DFT results

1. Ra3AsAt2I [Pmmm, no. 47]: r2SCAN ΔE_f -1.66 eV/atom
2. Mg7Ni5O9(OH)3F3 [P3m1]: r2SCAN+U ΔE_f -2.27 eV/atom
3. Ag2BiTeI3 [Amm2]: r2SCAN+D4 ΔE_f -0.31 eV/atom
4. TlMgPS4 [I-4]: r2SCAN+rVV10 ΔE_f -0.73 eV/atom
5. Na3(HPO4)(H2PO4) [P1]: r2SCAN ΔE_f -2.01 eV/atom; vs expt.: Na3(HPO4)(H2PO4) (phase not stated): formation enthalpy -788.2 kcal/mol (298 K)
6. Ni2AlSi3 [P-4m2, no. 115]: r2SCAN ΔE_f -0.48 eV/atom
7. Zr2Au [I4/mmm, no. 139]: PBE ΔE_f -0.43 eV/atom
8. MnGaAlTe4 [I-4]: r2SCAN ΔE_f -0.51 eV/atom
9. Sc2WB6 [P6/mmm]: PBE ΔE_f -0.78 eV/atom
10. Nb6AuCd [R-3m, no. 166], no spin: r2SCAN ΔE_f 0.03 eV/atom
11. SrCu2ZnO4 [I4mm, no. 107]: HSE06 ΔE_f -1.25 eV/atom
12. In4SbP3 [I-42m]: r2SCAN ΔE_f -0.32 eV/atom
13. YBi3Se3S3 [C2/m]: r2SCAN+rVV10 ΔE_f -0.91 eV/atom
14. TiMoBr6 [P4_2/m, no. 84]: r2SCAN+U+rVV10 ΔE_f -1.12 eV/atom
15. Cs2Zn3Se4 [Ibam]: HSE06 ΔE_f -1.07 eV/atom
16. La2CuMnO6 [P-1]: r2SCAN+rVV10 ΔE_f -2.77 eV/atom
17. YbO [Fm-3m]: r2SCAN ΔE_f -3.18 eV/atom
18. CsRhF6 [R-3]: r2SCAN ΔE_f -2.09 eV/atom
19. ThAsSe [P4/nmm]: r2SCAN+rVV10 ΔE_f -1.66 eV/atom
20. YbCl2 [Pbca]: r2SCAN ΔE_f -2.62 eV/atom; vs expt.: formation enthalpy -2.76 eV/atom (298 K)
21. Cs2K2AuBi [Pmn2_1, no. 31]: r2SCAN+rVV10 ΔE_f -0.42 eV/atom
22. ordered NaI0.5Cl1.5 [R-3m, no. 166]: r2SCAN ΔE_f -1.44 eV/atom
23. BeHfN2 [P63mc]: r2SCAN ΔE_f -1.45 eV/atom
24. Ca3Pt7B2 [R-3m]: PBE ΔE_f -0.84 eV/atom
25. MgIr2 [P63/mmc]: r2SCAN ΔE_f -0.32 eV/atom
26. SrMnGe3 [P6_3/mmc, no. 194]: PBE ΔE_f -0.29 eV/atom
27. TaRhSn [P-62c, no. 190]: r2SCAN ΔE_f -0.27 eV/atom
28. MgPdBr6 [Fdd2, no. 43]: r2SCAN+rVV10 ΔE_f -0.83 eV/atom
29. LuPt2 [Fd-3m, no. 227]: r2SCAN ΔE_f -1.14 eV/atom
30. Sm3Fe4ThO12 [R3, no. 146]: HSE06 ΔE_f -2.72 eV/atom
31. UMnCN [Pnma, no. 62]: r2SCAN+rVV10 ΔE_f -0.76 eV/atom
32. Na6Sb7S13 [R-3, no. 148]: r2SCAN+rVV10 ΔE_f -0.70 eV/atom